Calculated properties

## P63mc BeO(10-10) on Fm-3m PbSe(100)
r²SCAN+rVV10 results
work of separation: 0.813 J/m2
shortest interatomic distance across the interface: 2.50 angstrom
interface dipole: 0.237 eV

## SnO(001)/cubic CdSe(100) interface
r²SCAN+rVV10 results
work of separation: 0.270 J/m2
shortest interatomic distance across the interface: 3.07 angstrom
interface dipole: -0.839 eV

## HfN(110) covered by V(110)
r²SCAN+rVV10 results
work of separation: 4.58 J/m2
interfacial work of adhesion (bounded above by 2γ of the metal): 4.58 J/m2
equilibrium contact angle: 55.5 °
interfacial separation: 1.89 angstrom

## NiB(111)/Cu(100) interface, coincidence cell 3
r²SCAN+rVV10 results
work of separation: 3.53 J/m2
shortest interatomic distance across the interface: 1.98 angstrom
work function difference (film minus the substrate): 0.792 eV

## SrSn(010)/Ti₃AlN(111) interface
r²SCAN+rVV10 results
work of separation: 1.57 J/m2
shortest interatomic distance across the interface: 2.92 angstrom
work function difference (film minus the substrate): -2.60 eV

## Ca₃AsN(001)/SnO₂(110) interface, coincidence cell 2
r²SCAN+rVV10 results
work of separation: 1.56 J/m2
shortest interatomic distance across the interface: 2.26 angstrom
interface dipole: -3.65 eV

## AgInSe₂(101)/K₂O(110) interface
r²SCAN+rVV10 results
work of separation: 1.00 J/m2
shortest interatomic distance across the interface: 1.86 angstrom
interface dipole: 2.91 eV

## I4/mmm In(001) on Fd-3m Bi2Ir2O7(100)
r²SCAN+rVV10 results
work of separation: 2.01 J/m2
shortest interatomic distance across the interface: 2.13 angstrom
work function difference (film minus the substrate): -0.420 eV

## P4/nmm TaMoN(001) on P4132 Mo3Al2C(100)
r²SCAN+rVV10 results
work of separation: 3.01 J/m2
shortest interatomic distance across the interface: 1.96 angstrom
work function difference (film minus the substrate): -1.79 eV

## Pm-3m RuAl(110) on Imma SiB3(010)
r²SCAN+rVV10 results
remark: this method failed a lab check: work of separation
work of separation: 4.15 J/m2

## Sb₂Te(0001)/CoPt(100) interface
r²SCAN+rVV10 results
work of separation: 2.16 J/m2
shortest interatomic distance across the interface: 2.64 angstrom
work function difference (film minus the substrate): -0.487 eV

## RuB₂(110)/InOF(100) interface
r²SCAN+rVV10 results
remark: this method failed a lab check: work of separation
work of separation: 1.94 J/m2

## P4/mmm TiAlN2(001) [rock salt (100)] on I4/m Nb5Te4(110)
r²SCAN+rVV10 results
work of separation: 1.17 J/m2
shortest interatomic distance across the interface: 2.35 angstrom
work function difference (film minus the substrate): -2.25 eV

## MgPd(100)/Zn₂SiO₄(112̄0) interface
r²SCAN+rVV10 results
remark: this method failed a lab check: work of separation
work of separation: 1.94 J/m2

## Cu(111)/V₂AlC(0001) interface
r²SCAN+rVV10 results
work of separation: 4.30 J/m2
shortest interatomic distance across the interface: 2.44 angstrom
work function difference (film minus the substrate): 0.0554 eV

## ZnTe(110)/cubic CdSe(110) interface, coincidence cell 2
r²SCAN+rVV10 results
work of separation: 0.233 J/m2
shortest interatomic distance across the interface: 2.52 angstrom
interface dipole: -0.0475 eV

## P6/mmm YB2(10-11) on P63/mmc Ru(0001)
r²SCAN+rVV10 results
work of separation: 3.82 J/m2
shortest interatomic distance across the interface: 2.23 angstrom
work function difference (film minus the substrate): -1.87 eV

## Li(110)/TaN(112̄0) (P6̄m2) interface, coincidence cell 2
r²SCAN+rVV10 results
work of separation: 2.35 J/m2
shortest interatomic distance across the interface: 1.91 angstrom
work function difference (film minus the substrate): -1.45 eV

## CeO₂(111)/rhombohedral InSe(0001) interface
r²SCAN+rVV10 results
work of separation: 0.440 J/m2
shortest interatomic distance across the interface: 3.30 angstrom
interface dipole: 0.303 eV

## Ba₄Sb₂O(001)/Cs₂PbCl₆(100) interface
r²SCAN+rVV10 results
work of separation: 0.347 J/m2
shortest interatomic distance across the interface: 2.86 angstrom
interface dipole: -1.23 eV

## Pd(111)/Ag₂GeS₃(100) interface
r²SCAN+rVV10 results
remark: this method failed a lab check: work of separation
work of separation: 1.42 J/m2

## La₂O₂Te(102)/NaLuS₂(101̄4) interface
r²SCAN+rVV10 results
work of separation: 0.899 J/m2
shortest interatomic distance across the interface: 2.09 angstrom
interface dipole: -0.955 eV

## PtCoO₂(0001)/CuInSe₂(110) interface
r²SCAN+rVV10 results
remark: this method failed a lab check: work of separation
work of separation: 2.78 J/m2

## bilayer TiTeSe
r²SCAN+rVV10 results
remark: this method failed a lab check: work of separation
work of separation: 0.330 J/m2

## Si₂N₂O(110)/Bi₂MgO₆(101) interface, coincidence cell 2
r²SCAN+rVV10 results
work of separation: 3.40 J/m2
shortest interatomic distance across the interface: 1.45 angstrom
interface dipole: -0.757 eV

## PbZrO₃(100)/Ba₃V₂O₈(011̄2) interface
r²SCAN+rVV10 results
work of separation: 0.869 J/m2
shortest interatomic distance across the interface: 2.16 angstrom
interface dipole: 0.0245 eV

## GaF₃(011̄2)/TcP₃(100) interface
r²SCAN+rVV10 results
work of separation: 0.993 J/m2
shortest interatomic distance across the interface: 2.20 angstrom
interface dipole: 2.52 eV

## Sb₂Te₃(0001)/Mg₂Si(111) interface
r²SCAN+rVV10 results
work of separation: 0.658 J/m2
shortest interatomic distance across the interface: 2.87 angstrom
interface dipole: 1.27 eV

## P63/mmc AgCoO2(0001) on P63/mmc InGaO3(0001)
r²SCAN+rVV10 results
work of separation: 0.936 J/m2
shortest interatomic distance across the interface: 2.06 angstrom
interface dipole: 0.0155 eV

## corundum-type In₂O₃(0001) covered by Rh(001)
r²SCAN+rVV10 results
remark: this method failed a lab check: a work of adhesion's change between two substrates
work of separation: 1.59 J/m2
interfacial work of adhesion (bounded above by 2γ of the metal): 1.59 J/m2
equilibrium contact angle: 119 °

## Au(111)/Y₂BiO₂(103) interface
r²SCAN+rVV10 results
work of separation: 1.45 J/m2
shortest interatomic distance across the interface: 2.53 angstrom
work function difference (film minus the substrate): 1.51 eV

## Pm-3m YAg(110) on Fd-3m ZnRh2O4(110)
r²SCAN+rVV10 results
remark: this method failed a lab check: work of separation
work of separation: 5.26 J/m2